Q: What does r²SCAN+rVV10 give for a surface Rh atom (bonded to 9 Rh, and to Cl of the adsorbate; 0.1 Å above the adsorbate-free surface's top heavy atom; one of 2 alike) beside intact adsorbed GaCl3 on clean (111) surface of rhodium (1.01 nm⁻² coverage) (remark: at best metastable, as a reacted form is lower)?
A: The shortest Rh–Rh bond is 2.66 Å, the longest Rh–Rh bond is 2.75 Å and the bond length between surface Rh and adsorbate Cl is 2.40 Å.